DFT results

Hg$_3$Zn$_3$S$_2$Se$_4$ (space group Cm)
functional: r2SCAN
ΔE$_f$: -0.53 eV per atom

MnFeGe (space group P6$_3$/mmc), at 3 GPa
functional: PBEsol
relative volume variation: -1.412 %